LaRu$_{2}$Sb$_{2}$, slab cut parallel to the (101) plane, around 8 Å in thickness, indices relative to the ordered structure's axes, outermost Sb exchanged for As by PBEsol => magnetic moment per atom 0.11 μB per atom
FePt2 (I4/mmm) by PBEsol+SOC => magnetic moment per atom 1.15 μB per atom
(001) UCrO$_{4}$ surface (P2$_{1}$/c), t$_{film}$ = 5.3 Å by r²SCAN (remark: doubtful) => magnetic moment per atom 0.33 μB per atom
(11$\bar{2}$0) Cr$_{2}$WMoN$_{4}$ surface (P$\bar{6}$m2), t$_{film}$ = 7.0 Å by PBEsol (remark: doubtful) => magnetic moment per atom 0.02 μB per atom
Nb$_{3}$Mo$_{2}$CrC$_{5}$N (Cm) by MVS (remark: not the ground state) => magnetic moment per atom 0.15 μB per atom
Mg$_{6}$MnGa$_{2}$ (P$\bar{6}$2m) by LDA (remark: not the ground state) => magnetic moment per atom 0.32 μB per atom
MnAuO$_{3}$ (P2$_{1}$/m) by r²SCAN (remark: not the ground state) => magnetic moment per atom 0.80 μB per atom
(10$\bar{1}$0) Mn$_{2}$Ge surface (P$\bar{6}$2m), t$_{film}$ = 22.3 Å by PBEsol => magnetic moment per atom 1.87 μB per atom